{"formula": "Zn3N2", "sg": "Fmmm", "case": "-3.6% uniaxial strain along [001]", "xc": "PET-MAD-S 1.6 (machine-learned potential)", "cell volume per atom [A^3/atom]": 11.3}
{"formula": "orthorhombic Pt₂Ni₃CuAl₆", "sg": "Amm2", "xc": "WC", "D(E) averaged from about 0.4 eV below to about 0.4 eV above E_F [states/eV per atom]": 0.335}
{"formula": "In2GaSe2S", "sg": "P3m1", "xc": "HSE06+D3(BJ)", "computed lowest direct band-gap energy E_dir [eV]": 1.371, "harmonic mean of the directional hole effective masses [m₀]": 0.320}
{"formula": "orthorhombic TaPt₆Pb", "sg": "Amm2", "xc": "DFT-PBEsol", "D(E) averaged from about 0.4 eV below to about 0.4 eV above E_F [states/eV per atom]": 0.525, "relative energy E_rel (reference: P4/mmm ordering) [meV atom⁻¹]": 16.95}
{"formula": "CdZn4S2Se3", "sg": "R3m", "xc": "optPBE-vdW", "remark": "doubtful: it includes the strain energy of another functional's geometry", "heat of formation [eV per atom]": -0.75}
{"formula": "AuCuZn2", "sg": "Pmmn", "xc": "hybrid DFT (HSE06)", "computed energy gap [eV]": 0.00}
{"formula": "cubic TiCu₄Cd", "sg": "F4̄3m", "case": "on the lattice of ZrCu4Cd", "xc": "DFT (LDA)", "D(E) averaged from about 0.2 eV below to about 0.2 eV above E_F [states/eV per atom]": 0.371}
{"formula": "1T-hafnium diselenide", "case": "+3% uniaxial strain along [1-100]", "xc": "r2SCAN+rVV10", "electron band mass [m₀]": 0.48}